Zr5RuSb3 (space group P6_3/mcm, no. 193)
functional: r2SCAN
bulk modulus: 118 GPa

SrTiPd2Sb2 (space group I-42d, no. 122), (100) slab
functional: r2SCAN
surface energy: 0.74 J/m²

Pd6HfO8 (space group Fm-3m, no. 225)
functional: r²SCAN with the gap of HSE06, with independent particles
film's extinction coefficient k at 248 nm: 1.43
film's refractive index n at 248 nm: 2.08

Lu3InO6 (space group Ia-3, no. 206)
functional: r2SCAN
formation energy: -3.34 eV per atom